Computed values

compound; system; theory; remark; C 1s core-electron binding energy (CEBE) relative to that of C with 3 H and one N as bonded neighbors in the free TEMAH molecule [eV]
hydroxylated α-cristobalite SiO2(101) (single silanols, 4.9 OH/nm²); "C atom (in C3H10HfNO2; bonded to 3 H and N) of the adsorbed product of the step O-Hf(NEtMe)2(OH)* + H2O → O-Hf(NEtMe)(OH)2* + HNEtMe (earlier: Hf(NEtMe)4 binds at O-H and loses NEtMe as HNEtMe, then H2O replaces the grafted group's NEtMe with OH, releasing HNEtMe), θ = 0.61 nm⁻²"; HSE06 ΔSCF on r2SCAN+rVV10 geometries; "not checked against measurements; the product may have lower forms"; 0.51